Computed values

non-crystalline In–Ga–Zn oxide with [In]:[Ga]:[Zn] = 10:1:1, pristine
functional: r2SCAN with semicore states
remark: such values missed their lab check, which had only other elements; a learned potential made the glass
¹¹⁵In NMR quadrupolar coupling C_Q (mean absolute value, averaged over 7 melt-quench models): 218 MHz
mean absolute C_Q(¹¹⁵In), min. of 7 quenched samples: 208 MHz
maximum over 7 quenched structures of the average absolute quadrupolar coupling C_Q for ¹¹⁵In: 231 MHz
1σ spread of the average magnitude of the ¹¹⁵In nuclear quadrupole coupling constant (C_Q) over 7 quenched structures: 8 MHz